Computed values

Task: estimate the HSE06//r2SCAN+rVV10 result for a single F adatom on monolayer MoSe2 (remark: the same calculation in r2SCAN+rVV10 missed its lab check on barriers).
Answer: lowest hopping diffusion barrier 0.542 eV

Q: What does DFT (r2SCAN) give for As incorporated on the Se sublattice in zinc blende ZnSe (charge -1)?
A: The off-center displacement of As is 0.01 Å.